formula  system  method  remark  result
the gas-phase reaction Al(dmap)I2 → Al(CH3N(CH2)CH2CH(CH3)O)I + HI  dmap: 1-dimethylamino-2-propoxide  ωB97M-V//PBE0-D3(BJ)  this method missed its lab check on main-group barriers; the saddle lies below the separated products; a bond opens before this saddle, over an unknown barrier  activation enthalpy at 298 K (one step) 275.1 kJ/mol
Rh(CH2CHCH2)3 + CH3OH → Rh(CH2CHCH2)2(CH3O) + CH3CHCH2 (gas-phase protonolysis)  -  r2SCAN-D4//ωB97X-D3(BJ)  the same calculation in ωB97M-V missed its lab check on activation energies; the saddle lies below the separated products  activation enthalpy at 298 K (from separated reactants, singlet path) 26.1 kJ/mol